Calculated properties

MoMn2Al5 (I4/mmm), -4.5% uniaxial strain along [100] by DFT (r2SCAN) -> total magnetic moment per atom 0.7 μ_B/atom
FeRu4In5 (P4/mmm), at 10 GPa by AM05 -> total magnetic moment per atom 0.2 μ_B/atom
orthorhombic PbVS3 (No. 36), AFM stacking of FM (001) layers by hybrid DFT (HSE06) -> total magnetic moment per atom 0.0 μ_B/atom
cubic Co7Al (No. 225) by DFT-LDA -> total magnetic moment per atom 1.2 μ_B/atom
trigonal Li3CeSb2 (No. 164) by r2SCAN+SOC -> total magnetic moment per atom 0.2 μ_B/atom
orthorhombic FeCo3Pd3 (No. 44), at 12 gigapascals by v2-sregTM -> total magnetic moment per atom 1.3 μ_B/atom
cubic Ba2MnNbO6 (No. 225), AFM stacking of FM (001) layers by DFT (r2SCAN) -> total magnetic moment per atom 0.0 μ_B/atom
orthorhombic MoFeIr2 (No. 47), with the lattice vectors of CrFeIr2 by DFT-LDA -> total magnetic moment per atom 0.5 μ_B/atom